Computed values

## LaPt2Zn2 [I4/mmm]
HSE results
volume per atom: 19.6 Å³ per atom

## TiSiGe [P2/c], ε_biax = -1.5% in the (010) plane
r²SCAN results
volume per atom: 14.5 Å³ per atom

## BaPAs [P21/m]
AM05 results
remark: doubtful: it includes the strain energy of another functional's geometry
formation energy: -0.81 eV/atom

## NaLiSc2S4 [P3m1], ε_biax = -1.5% in the (0001) plane
HSE results
calculated VBM–CBM gap: 2.41 eV

## Fe5Si [P-62m], ε_biax = +0.5% in the (0001) plane
GGA-PBEsol results
total magnetic moment per atom: 0.72 μB per atom

## Cd5Cu [P4/mmm]
GGA-PBEsol results
remark: doubtful: the k-mesh, or the interpolation on it, may be too coarse
density of electronic states g(E) within roughly 0.2 eV on either side of the Fermi level: 0.368 states/eV per atom

## Ga3Al5PAs7 [Pm], +1.6% [001] uniaxial strain
HSE results
volume per atom: 22.8 Å³ per atom

## AgZnGaS3 [Cm], ε_biax = +1% in the (001) plane
HLE17 results
electron effective mass m*: 0.25 m_e

## Ni2CoCuIn2 [P3m1], ε_biax = +1.5% in the (0001) plane
r²SCAN results
total magnetic moment per atom: 0.28 μB per atom

## CuGeNS [R3m]
HSE results
remark: doubtful: it includes the strain energy of another functional's geometry
formation energy: 0.74 eV/atom

## Sc3Cd2In [P4/mmm], +2.4% biaxial strain in the (100) plane
PET-OMat-S (machine-learned potential) results
volume per atom: 22.7 Å³ per atom

## MnCo8Pt2Pd [Amm2]
HSE results
total magnetic moment per atom: 1.78 μB per atom